First-principles data

zinc-blende AlP (space group F-43m), (110) surface, 5.8 Å film / HSE06@PBE / electron affinity χ: 5.0 eV
InSbTe3 (space group R3m), sheet, 1 layer / PBE+D3(BJ) / E_f: -0.1 eV/atom
SnPb₃O₄ (space group I4mm), sheet, 2-layer / PBE0@PBE / calculated minimum direct band gap: 3.039 eV
KNi₂Se₂(100) surface (space group I4/mmm), 3.9-Å-thick slab / DFT-PBEsol / work function: 4.4 eV
awaruite (Ni₃Fe) / DFT-PBE / unit-cell parameter a: 3.545 Å [lab value: a = 3.54 Å (L1_2)]
H₃OF (space group Pnma), sheet, 1L / PBEsol+D3(BJ) / calculated band gap: 7.2 eV
Pt8SiGe3 (space group I4/mmm) / PET-OMat-S (machine-learned potential) / atomic volume: 17 Å3/atom
V2MoO8, Hf substituting for V (site 2 of 2) in a sheet, 1 in 6 / DFT-r2SCAN (remark: doubtful) / calculated max. energy gap near EF: 1.337 eV
Mn2VPO7 (space group Cm) / PBE0 / calculated band gap: 2.1 eV
Hg₂GeO₄ (space group Fddd), sheet, 2-layer / PBE+D3(BJ) / electron affinity χ: 4.5 eV
CuPt-ordered InAlP₂(11-20) surface (space group R3m), 8.0-Å-thick slab / DFT-PBEsol / ionization potential: 5.5 eV
Ga₃PAs₂(11-20) surface (space group P3m1), 3.9-Å-thick slab / DFT-PBEsol / surface energy: 0.6 J/m^2